At the r2SCAN meta-GGA level, PbNiBiF [P4/nmm] (-0.75% uniaxial strain along [001]) shows a calculated band gap of 0.00 eV. According to DFT (PBEsol), CdSiH6 [R-3] has a calculated band gap of 0.00 eV. At the DFT (PBEsol) level, TaTiNb<sub>4</sub>Ge<sub>4</sub> [P4/m] (biaxially strained by +1.5% in the (110) plane) shows a volume of 16.5 Å³ per atom. According to MACE-MPA-0 (machine-learned potential), SrCaNb<sub>2</sub>O<sub>6</sub> [P4/mmm] has a shear modulus (Hill average) of 68.13 GPa, a Young's modulus (Hill average) of 181.6 GPa, an elastic constant C11 of 353.5 GPa, an elastic constant C12 of 97.68 GPa, an elastic constant C13 of 93.79 GPa and an elastic constant C33 of 354.3 GPa. At the HSE06 hybrid DFT level, P2-sodium cobalt oxide (remark: doubtful: two programs disagree under PBEsol) shows a calculated band gap of 4.04 eV. At the HSE06 hybrid DFT level, ZrNb<sub>2</sub>Si<sub>3</sub>Ge<sub>3</sub> [C2] shows a volume of 15.8 Å³ per atom. According to DFT-LDA, ordered Mg<sub>1.5</sub>Zn<sub>1.5</sub>P<sub>2</sub> [P-43m] has a volume of 18.7 Å³ per atom. At the r2SCAN meta-GGA level, RuPtAl2 [Pmmm] (P4/mmm order with 33% unlike pairs) shows a density of 10.63 g/cm³ and a mean distance to the nearest neighbour of 2.585 Å. According to DFT (PBEsol), Na<sub>2</sub>H<sub>4</sub>ScO<sub>4</sub>Cl [P4/nmm] (remark: doubtful) has a hole mass (harmonic mean over directions) of 4.358 m_e. According to r2SCAN meta-GGA, MnPt5 [Cmmm] has a net moment of 0.84 μB per atom. At the r2SCAN+SOC level, La<sub>2</sub>Au<sub>4</sub>Zn<sub>2</sub>AlGa [C222] (under +3.6% shear between [100] and [010]) (remark: doubtful: the k-mesh, or the interpolation on it, may be too coarse) shows a density of states within about 0.2 eV of the Fermi level of 0.595 states/eV per atom. At the HSE06 hybrid DFT level, TaPd<sub>2</sub>Ni [I4/mmm] shows a bulk modulus of 235 GPa. According to HSE06 hybrid DFT, KInF<sub>3</sub> [R-3] has a calculated band gap of 4.02 eV. According to r2SCAN meta-GGA, ZrCo2Ge3 [I4/mmm] (-2% biaxial strain in the (001) plane) has a density of states within about 0.4 eV of the Fermi level of 0.578 states/eV per atom, an energy relative to the unstrained cell of 10.17 meV/atom and a mean in-plane stress, positive in tension of -4.831 GPa. According to HSE06+D3(BJ), C<sub>10</sub>H<sub>14</sub>O<sub>4</sub>Pt [P-1] (at 2 GPa) has a mean electron mass of 2.24 electron masses. At the DFT-LDA level, Sc<sub>3</sub>FeN [Pm-3m] shows a density of states within about 0.2 eV of the Fermi level of 1.211 states/eV per atom, a spin polarisation near the Fermi level of -25.95 % and a largest spin moment on one atom of 2.282 μB. At the r2SCAN meta-GGA level, Cu2CdSiS4 [Pmn21] (at 7.5 GPa) shows an onset of strong absorption (10 per μm) of 3.220 eV, a reflectance at 589 nm of 23.71 %, a refractive index at 589 nm of 2.897, an extinction coefficient at 589 nm of 0.063, a refractive index at 193 nm of 2.283 and an extinction coefficient at 193 nm of 1.737. At the r2SCAN+D3(BJ) level, BaCuSeF [P4/nmm] shows a hole mass (harmonic mean over directions) of 0.798 m_e. According to HSE06+D3, carbon dioxide [P4<sub>2</sub>/mnm] (at 3 GPa) has a change in volume of -18.72 %. According to DFT-LDA, Zr2Cd3Ga [Fmmm] (remark: doubtful: it includes the strain energy of another functional's geometry) has an energy of formation of -0.23 eV per atom. According to N12, FeCoRuGe [P3m1] (P3m1 chemical order, 33% hetero-pairs) (remark: doubtful: it includes the strain energy of another functional's geometry) has an energy of formation of -0.25 eV per atom. According to r2SCAN meta-GGA, monoclinic iron(III) niobate [P2/c] (biaxially strained by -1% in the (001) plane) has a net moment of 0.83 μB per atom. At the M06-SX level, ordered CaIn<sub>0.8</sub>Al<sub>0.2</sub> [P4/mmm] shows a calculated band gap of 0.00 eV. At the TASK level, AgAlGeS<sub>4</sub> [I-4] (+2% uniaxial deformation along [001]) shows a median energy of the optical transitions of 7.416 eV.